Calculated properties

| crystal | space group | system | expt. | method | remark | CBM depth below vacuum [eV] |
|---|---|---|---|---|---|---|
| PbSbAsO6 | P312 | (11-20) surface, 10.3 Å film | - | DFT-PBEsol | - | 4.71 |
| wurtzite InAs (10-10) surface | P6_3mc, no. 186 | 14.9 Å film | InAs (cubic, F-43m): electron affinity = 4.9 eV | PBE0+D3(BJ) | - | 3.86 |
| PbSnS2 (010) surface | Amm2, no. 38 | 10.3 Å film | - | rev-vdW-DF2 | - | 4.11 |
| 4H-SiC (10-10) surface | - | 8.0 Å film, hydrogen-capped | - | RPBE | - | 2.13 |
| MgBeO2 (11-20) surface | P3m1, no. 156 | 10.5 Å film | - | DFT-PBE | - | 1.77 |
| InGaS3 (11-20) surface | R3c, no. 161 | 12.7 Å film | - | r2SCAN+D3(BJ)-ATM | - | 5.10 |
| ordered ZnS0.5Se0.25Te0.25 (010) surface | Cm, no. 8 | 6.1 Å film | - | HSE06@PBE | - | 3.39 |
| LaCuOSe (100) surface | P4/nmm, no. 129 | 4.0 Å film | - | DFT-PBEsol | - | 2.89 |
| SC16 GaAs (001) surface | Pa-3, no. 205 | 7.1 Å film | GaAs (F-43m): electron affinity = 4.07 eV (p-type) | DFT (LDA) | - | 4.06 |
| ZnGeAs2 | - | (110)-oriented slab, about 8 Å thick, with Bi for the outermost As | - | DFT (LDA) | - | 4.48 |
| ordered Hf0.5Zr0.5O2 (100) surface | P2_1, no. 4 | 10.2 Å film | - | WC | - | 3.69 |
| PbSn3O4 | Amm2, no. 38 | two-dimensional crystal, 2 layers | - | optB86b-vdW | doubtful | 4.00 |
| InAl2P3 (11-20) surface | P3m1, no. 156 | 4.0 Å film | - | PBE0@PBE | - | 3.05 |
| BiSbTe3 | Cm, no. 8 | two-dimensional crystal, 1 layer | - | PBE+D3 | - | 4.24 |
| ordered Al0.5In0.5N (11-20) surface | R3m, no. 160 | 6.6 Å film | - | HSE06@PBE | - | 4.07 |
| CuAlTe2 (110) surface | I-42d, no. 122 | 4.3 Å film | - | PBEsol+D3 | - | 3.66 |
| GeSSe | P3m1, no. 156 | two-dimensional crystal, 3 layers | - | DFT-HSE06 | doubtful | 6.04 |
| alpha-quartz SiO2 (0001) surface | P3_121, no. 152 | 9.1 Å film | SiO2 (amorphous): electron affinity = 0.9 eV (298 K) | DFT-PBEsol | - | 4.69 |
| Al2InGa3Sb6 (10-10) surface | P31m, no. 157 | 19.7 Å film | - | PW91 | - | 4.00 |
| GaAlNAs (11-20) surface | P3m1, no. 156 | 7.2 Å film | - | DFT-r2SCAN | - | 4.50 |
| KScBr4 (010) surface | Cmmm, no. 65 | 15.9 Å film | - | DFT-PBEsol | - | 3.98 |
| LaTi2TaO8 | I-4m2 | (100) surface, 10.6 Å film | - | PW91 | - | 4.10 |
| rutile HfO2 (001) surface | P4_2/mnm, no. 136 | 11.2 Å film | HfO2 (phase not stated): electron affinity = 2.7 eV | RPBE | - | 1.41 |
| ScTeCl | - | Si at the Sc position in a sheet, under +1% of biaxial strain in its plane, 14.3% Si | - | DFT-PBEsol | doubtful | 4.24 |
| vacancy-ordered double perovskite Rb2PdCl6 (111) surface | - | 22.7 Å film | - | DFT-PBEsol | - | 5.42 |
| AlTaN2O (010) surface | Cc, no. 9 | 12.2 Å film | - | vdW-DF-cx | - | 3.58 |
| AlGaO3 | R3c | (11-20) surface, 7.3 Å film | - | PBE+D4 | - | 4.57 |
| rhombohedral CsGeCl3 (11-20) surface | - | 11.6 Å film | - | HSE06@PBE | - | 2.60 |
| NaSc2AgO4 (010) surface | C2/m, no. 12 | 8.0 Å film | - | DFT-PBEsol | - | 2.17 |
| ordered In0.5Ga0.5P (110) surface | Pmn2_1, no. 31 | 3.6 Å film | - | DFT-r2SCAN | - | 4.36 |
| ordered Cd0.5Zn0.5Cl2 | C2/m, no. 12 | two-dimensional crystal, 1 layer | - | PBE+D3 | - | 3.75 |
| Ga2NAs (11-20) surface | P3m1, no. 156 | 7.3 Å film | - | PBE+D3(BJ) | - | 4.34 |